Simulation summary

With r2SCAN+rVV10, we obtain for two-layer Nb₂PdTe₆ a normal stiffness of 55.0 GPa/nm, an interfacial shear stiffness of 22.0 GPa/nm and a vdW gap between facing atomic planes of 2.604 Å. With r2SCAN+rVV10, we obtain for two-layer Nb₃Cl₈ (remark: this method failed a lab check: normal stiffness) a normal stiffness of 54.3 GPa/nm. Calculations on two-layer La₂I₅ with r2SCAN+rVV10 (remark: this method failed a lab check: normal stiffness) yield a normal stiffness of 36.1 GPa/nm. With r2SCAN+rVV10, we obtain for two-layer LiTa₂S₄ a normal stiffness of 68.5 GPa/nm, an interfacial shear stiffness of 20.2 GPa/nm and a vdW gap between facing atomic planes of 2.947 Å. With r2SCAN+rVV10, we obtain for two-layer VPS₃ a normal stiffness of 54.5 GPa/nm, an interfacial shear stiffness of 13.8 GPa/nm and a vdW gap between facing atomic planes of 3.273 Å. Calculations on two-layer BiOBr with r2SCAN+rVV10 (remark: this method failed a lab check: normal stiffness) yield a normal stiffness of 40.4 GPa/nm. Calculations on bilayer MnI2 with r2SCAN+rVV10 (remark: this method failed a lab check: normal stiffness) yield a normal stiffness of 35.1 GPa/nm. With r2SCAN+rVV10, we obtain for two-layer AgIO₃ (remark: this method failed a lab check: normal stiffness) a normal stiffness of 133.5 GPa/nm. With r2SCAN+rVV10, we obtain for two-layer AgCN₂H₃ (remark: this method failed a lab check: normal stiffness) a normal stiffness of 99.9 GPa/nm. Calculations on two-layer TaRhTe₄ with r2SCAN+rVV10 yield a normal stiffness of 54.8 GPa/nm, an interfacial shear stiffness of 18.8 GPa/nm and a vdW gap between facing atomic planes of 2.771 Å. Calculations on bilayer VOBr2 with r2SCAN+rVV10 (remark: this method failed a lab check: normal stiffness) yield a normal stiffness of 45.2 GPa/nm. With r2SCAN+rVV10, we obtain for two-layer CrCu₂S₄ a normal stiffness of 63.4 GPa/nm, an interfacial shear stiffness of 25.4 GPa/nm and a vdW gap between facing atomic planes of 2.434 Å.